DFT results

Calculations on RbTlS [Pnma, #62] with r²SCAN+rVV10 yield a mean Bader charge (Rb) of 0.79 e, a mean Bader charge (Tl) of 0.35 e and a mean Bader charge (S) of -1.14 e.

Calculations on Sn$_7$SBr$_{12}$ [R$\bar{3}$, #148] with r²SCAN+rVV10 yield a mean Bader charge (Sn) of 1.16 e, a mean Bader charge (S) of -1.07 e and a mean Bader charge (Br) of -0.59 e.

With r2SCAN, we obtain for PbRuF$_6$ [P$\bar{1}$, #2] a mean Bader charge (Pb) of 1.69 e, a mean Bader charge (Ru) of 2.22 e and a mean Bader charge (F) of -0.65 e.

With r²SCAN+rVV10, we obtain for CsGaCl$_4$ (cesium tetrachlorogallate) [Pnma, #62] a mean Bader charge (Cs) of 0.90 e, a mean Bader charge (Ga) of 1.65 e and a mean Bader charge (Cl) of -0.64 e.

With r2SCAN, we obtain for Cu5Ga2Al [I4/mmm] a mean Bader charge (Cu) of -0.35 e, a mean Bader charge (Ga) of 0.10 e and a mean Bader charge (Al) of 1.55 e.

With r²SCAN+rVV10, we obtain for Y$_2$SnTe [I4$_1$/amd, #141] a mean Bader charge (Y) of 1.68 e, a mean Bader charge (Sn) of -1.91 e and a mean Bader charge (Te) of -1.46 e.

With r²SCAN+rVV10, we obtain for Cs$_2$Tl$_2$Te$_2$Se [C2/m, #12] a mean Bader charge (Cs) of 0.79 e, a mean Bader charge (Tl) of 0.42 e, a mean Bader charge (Te) of -0.78 e and a mean Bader charge (Se) of -0.86 e.

With r²SCAN+rVV10, we obtain for C$_{28}$H$_{20}$N$_4$O$_{10}$ [P$\bar{1}$, #2] a mean Bader charge (C) of 0.29 e, a mean Bader charge (H) of 0.16 e, a mean Bader charge (O) of -0.92 e and a mean Bader charge (N) of -0.52 e.

With r²SCAN+rVV10, we obtain for BaTm$_2$S$_4$ [Pnma, #62] a mean Bader charge (Ba) of 1.48 e, a mean Bader charge (Tm) of 1.99 e and a mean Bader charge (S) of -1.36 e.

Calculations on CrVSe$_3$ [P2$_1$/m, #11] with r2SCAN yield a mean Bader charge (Cr) of 1.25 e, a mean Bader charge (V) of 1.35 e and a mean Bader charge (Se) of -0.87 e.

With r²SCAN+rVV10, we obtain for Sr2InGaN [P21/m] a mean Bader charge (Sr) of 1.40 e, a mean Bader charge (In) of -0.94 e, a mean Bader charge (Ga) of -0.05 e and a mean Bader charge (N) of -1.80 e.

With r2SCAN, we obtain for YbNi$_4$Tl [F$\bar{4}$3m, #216] a mean Bader charge (Yb) of 1.36 e, a mean Bader charge (Ni) of -0.32 e and a mean Bader charge (Tl) of -0.07 e.

Calculations on AgPuF5 [C2/c] with r²SCAN+U yield a mean Bader charge (Ag) of 0.83 e, a mean Bader charge (Pu) of 2.76 e and a mean Bader charge (F) of -0.72 e.

Calculations on BiSb$_9$ [Cm, #8] with r²SCAN+rVV10 yield a mean Bader charge (Bi) of 0.19 e and a mean Bader charge (Sb) of -0.02 e.

With r2SCAN, we obtain for ScCuGa$_2$ [Cmcm, #63] a mean Bader charge (Sc) of 1.56 e, a mean Bader charge (Cu) of -0.74 e and a mean Bader charge (Ga) of -0.41 e.

With r²SCAN+U, we obtain for rhombohedral iron(III) fluoride [R$\bar{3}$c, #167] a mean Bader charge (Fe) of 2.18 e and a mean Bader charge (F) of -0.73 e.

Calculations on PdSn$_4$Se$_3$ [Pm, #6] with r²SCAN+rVV10 yield a mean Bader charge (Pd) of -0.64 e, a mean Bader charge (Sn) of 0.82 e and a mean Bader charge (Se) of -0.89 e.

Calculations on Sr$_2$Mg$_6$Au$_3$ [P$\bar{6}$2m, #189] with r2SCAN yield a mean Bader charge (Sr) of 1.39 e, a mean Bader charge (Mg) of 0.94 e and a mean Bader charge (Au) of -2.81 e.

With r2SCAN, we obtain for ZnPt6Ca2B [R-3m] a mean Bader charge (Ca) of 1.45 e, a mean Bader charge (Pt) of -0.62 e, a mean Bader charge (Zn) of 0.41 e and a mean Bader charge (B) of 0.41 e.

With r2SCAN, we obtain for Zr6CrAl2 [P-62m] a mean Bader charge (Zr) of 0.77 e, a mean Bader charge (Cr) of -1.67 e and a mean Bader charge (Al) of -1.48 e.

Calculations on Sn6Ru4Ce [I-42m] with r2SCAN yield a mean Bader charge (Ce) of 1.51 e, a mean Bader charge (Ru) of -0.80 e and a mean Bader charge (Sn) of 0.28 e.

With r2SCAN, we obtain for BaAu$_2$GaGe [P4/nmm, #129] a mean Bader charge (Ba) of 1.31 e, a mean Bader charge (Au) of -0.87 e, a mean Bader charge (Ga) of 0.35 e and a mean Bader charge (Ge) of 0.07 e.

Calculations on CaPt$_2$Au$_{10}$ [Fmmm, #69] with r2SCAN yield a mean Bader charge (Ca) of 1.55 e, a mean Bader charge (Pt) of -0.19 e and a mean Bader charge (Au) of -0.12 e.

Calculations on Ba$_4$CaSb$_3$O$_{12}$ [Im$\bar{3}$m, #229] with r2SCAN yield a mean Bader charge (Ba) of 1.60 e, a mean Bader charge (Ca) of 1.57 e, a mean Bader charge (Sb) of 2.80 e and a mean Bader charge (O) of -1.36 e.

With r²SCAN+rVV10, we obtain for Ba$_8$As$_5$I [I$\bar{4}$, #82] a mean Bader charge (Ba) of 1.27 e, a mean Bader charge (As) of -1.86 e and a mean Bader charge (I) of -0.85 e.

With r²SCAN+rVV10, we obtain for LaTbNBr$_3$ [C2/m, #12] a mean Bader charge (La) of 1.95 e, a mean Bader charge (Tb) of 1.92 e, a mean Bader charge (N) of -1.75 e and a mean Bader charge (Br) of -0.71 e.

Calculations on NaPb$_2$ICl$_4$ [C2/m, #12] with r²SCAN+rVV10 yield a mean Bader charge (Na) of 0.89 e, a mean Bader charge (Pb) of 1.28 e, a mean Bader charge (I) of -0.54 e and a mean Bader charge (Cl) of -0.73 e.

With r2SCAN, we obtain for Sr$_2$CaAg$_3$Sn$_4$ [P$\bar{4}$m2, #115] a mean Bader charge (Sr) of 1.41 e, a mean Bader charge (Ca) of 1.35 e, a mean Bader charge (Ag) of -0.60 e and a mean Bader charge (Sn) of -0.60 e.

Calculations on SrAg$_4$Au [F$\bar{4}$3m, #216] with r2SCAN yield a mean Bader charge (Sr) of 1.41 e, a mean Bader charge (Ag) of -0.18 e and a mean Bader charge (Au) of -0.67 e.

With r2SCAN, we obtain for BaPtCuAl$_5$ [Imm2, #44] a mean Bader charge (Ba) of 1.17 e, a mean Bader charge (Pt) of -4.20 e, a mean Bader charge (Cu) of -2.60 e and a mean Bader charge (Al) of 1.13 e.

With r²SCAN+rVV10, we obtain for Cd$_2$AsCl$_2$ [P2$_1$/c, #14] a mean Bader charge (Cd) of 0.87 e, a mean Bader charge (As) of -0.41 e and a mean Bader charge (Cl) of -0.66 e.

Calculations on HfNbSi$_2$P$_2$ [P4mm, #99] with r2SCAN yield a mean Bader charge (Hf) of 1.70 e, a mean Bader charge (Nb) of 1.32 e, a mean Bader charge (Si) of -0.49 e and a mean Bader charge (P) of -1.02 e.